Computed values

Crystal, System, Method, Remark, Result
sodium in place of an tungsten atom in amorphous WN, mean value over the sites sampled, PBEsol on r2SCAN geometries, not checked against measurements; a learned potential made the glass; only 1 site gave a value; sites were chosen for an easy hop of the host's atom, ΔE‡ for the hop into a neighboring W vacancy 0.07 eV; activation energy offset from tungsten self-diffusion by vacancy hopping (migration energy difference minus vacancy binding energy) -1.36 eV
beryllium in place of an tungsten atom in amorphous WN, mean value over the sites sampled, r²SCAN, not checked against measurements; a learned potential made the glass; only 1 site gave a value; sites were chosen for an easy hop of the host's atom, ΔE‡ for the hop into a neighboring W vacancy 0.34 eV
iridium in place of an tungsten atom in amorphous WN, mean value over the sites sampled, PBEsol on r2SCAN geometries, not checked against measurements; a learned potential made the glass; sites were chosen for an easy hop of the host's atom, ΔE‡ for the hop into a neighboring W vacancy 0.98 eV
Cu on W's site in amorphous W2C, mean over sites, RPBE on r2SCAN geometries, not checked against measurements; a learned potential made the glass; some hops end in hardly any well; sites were chosen for an easy hop of the host's atom, ΔE‡ for the hop into a neighboring W vacancy 0.24 eV
rhodium in place of an tungsten atom in amorphous W39Si23N38, mean value over the sites sampled, RPBE on r2SCAN geometries, not checked against measurements; a learned potential made the glass; sites were chosen for an easy hop of the host's atom, ΔE‡ for the hop into a neighboring W vacancy 1.10 eV
silver in place of an tungsten atom in amorphous W2N, mean value over the sites sampled, r²SCAN, not checked against measurements; a learned potential made the glass; some hops end in hardly any well; only 2 sites gave a value; sites were chosen for an easy hop of the host's atom, ΔE‡ for the hop into a neighboring W vacancy 0.53 eV; activation energy offset from tungsten self-diffusion by vacancy hopping (migration energy difference minus vacancy binding energy) -0.91 eV
bismuth in place of an tungsten atom in amorphous WN, mean value over the sites sampled, RPBE on r2SCAN geometries, not checked against measurements; a learned potential made the glass; only 1 site gave a value; sites were chosen for an easy hop of the host's atom, ΔE‡ for the hop into a neighboring W vacancy 0.89 eV
Ta on W's site in amorphous W4N, mean over sites, PBEsol on r2SCAN geometries, not checked against measurements; a learned potential made the glass; sites were chosen for an easy hop of the host's atom, ΔE‡ for the hop into a neighboring W vacancy 0.51 eV
Ga on W's site in amorphous WN, mean over sites, PBEsol on r2SCAN geometries, not checked against measurements; a learned potential made the glass; only 1 site gave a value; sites were chosen for an easy hop of the host's atom, ΔE‡ for the hop into a neighboring W vacancy 0.22 eV
ruthenium in place of an tungsten atom in amorphous WN, mean value over the sites sampled, RPBE on r2SCAN geometries, not checked against measurements; a learned potential made the glass; sites were chosen for an easy hop of the host's atom, ΔE‡ for the hop into a neighboring W vacancy 0.75 eV
indium in place of an tungsten atom in amorphous WN, mean value over the sites sampled, r²SCAN, not checked against measurements; a learned potential made the glass; only 2 sites gave a value; sites were chosen for an easy hop of the host's atom, ΔE‡ for the hop into a neighboring W vacancy 0.18 eV
silver in place of an tungsten atom in amorphous W36Si14N50, mean value over the sites sampled, PBEsol on r2SCAN geometries, not checked against measurements; a learned potential made the glass; some hops end in hardly any well; the glass settled further at some sites; sites were chosen for an easy hop of the host's atom, ΔE‡ for the hop into a neighboring W vacancy 0.48 eV